formula & symmetry & theory & remark & total magnetic moment per atom [μB per atom] \\
\hline
Ru$_2$Pd & P$\bar{3}$m1 & r2SCAN & - & 0.00 \\
Nb$_2$ZnC & P6$_3$/mmc & r2SCAN & - & 0.00 \\
CaYGaGeO$_6$ & I4$_1$/a & r2SCAN+rVV10 & - & 0.00 \\
Rb$_3$Al$_{11}$O$_{18}$ & Cm & r2SCAN+rVV10 & - & 0.00 \\
TiTaNbMo$_2$Tc$_2$ & R3m & r2SCAN & - & 0.00 \\
Mg5InSb4 & P-3m1 & r2SCAN & - & 0.00 \\
GaCr(BO$_3$)$_2$ & R$\bar{3}$ & r2SCAN & the magnetic order is undecided & 0.30 \\
ScHf$_3$N$_4$Te$_2$ & P$\bar{3}$m1 & r2SCAN & - & 0.00 \\
Ga2S3 & I-4 & r2SCAN & - & 0.00 \\
Ba$_4$LaSbSe$_4$ & I4/m & r2SCAN+rVV10 & - & 0.00 \\
TiRe$_4$N$_3$ & P$\bar{6}$m2 & r2SCAN & - & 0.00 \\
ZnBeS2 & P41212 & r2SCAN+rVV10 & - & 0.00 \\
LiTlBa$_2$Mg$_4$Cr$_2$O$_8$(PO$_4$)$_4$ & R3 & r2SCAN+rVV10 & - & 0.00 \\
Sr$_4$Ca$_2$Hf$_3$O$_{10}$S$_2$ & P2$_1$/c & r2SCAN & - & 0.00 \\
VSeS & F$\bar{4}$3m & r2SCAN & - & 0.00 \\
Sr$_7$Ag$_{24}$BeF$_{48}$ & P1 & r2SCAN & the magnetic order is undecided & 0.07 \\